Computed values

Y2Au3Zn4Al (C222), Cu substituting for Au (8-fold site), site fraction 1/9 by HISS → density of states within about 0.4 eV of the Fermi level 0.375 states/eV per atom
CoCu5Al (I4mm), (100) surface, thickness t = 5.2 Å by PBEsol+DMFT (remark: doubtful: the cells may differ in a second way, such as a distortion that only some of them made, so their differences needn't come from the stated change) → largest lasting moment of a d shell in the paramagnet 1.461 μB, largest instantaneous moment of a d shell 1.786 μB
Co4NiAl3 (R3m) by EAM (force field) → volume 11.9 Å³/atom
TaPt9Ga2 (P4/mmm), Si substituting for Ga, site fraction 1/8 by PBEsol → density of states within about 0.4 eV of the Fermi level 0.393 states/eV per atom
IrPtNi4Al6 (P1), Ge substituting for Al (site 4 of 6), site fraction 1/18 by r2SCAN → substitution energy 1.73 eV
Ni2AuSn4 (R-3m) by BEEF-vdW → density of states within about 0.4 eV of the Fermi level 0.422 states/eV per atom
SrRh6SbAs3 (P-6m2), neutral Rh vacancy (11-fold site), 33-atom host supercell, chemical potentials taken from the elemental phases by HSE06 (remark: doubtful: it includes the strain energy of another functional's geometry) → formation energy 1.36 eV
ZnNbF6 (P312) by PBEsol → density of states within about 0.4 eV of the Fermi level 0.966 states/eV per atom